Computed values

r²SCAN with semicore states predicts that a Zn atom (bonded to 5 O at 2.00 to 2.29 Å) in InGaZnO4 in the amorphous state (pristine structure from quench run 6) (remark: such values missed their lab check; a learned potential made the glass) has an electric quadrupole interaction constant C_Q(⁶⁷Zn) of 10.6 MHz.